hafnium oxide [Pca21], N–Zr complex (N(O)–Zr(Hf)), charge +1, at a 3-fold site of O, C1 symmetry, local vibrational mode: the only one | DFT (r2SCAN) (remark: the structure may be metastable in r2SCAN; may lie within the host's longitudinal optical band) | proportion of the vibrational mode's kinetic energy localised on the nitrogen of the defect: 0.39 | fraction of the mode's kinetic energy on one O atom 1.54 Å from the defect N atom: 0.32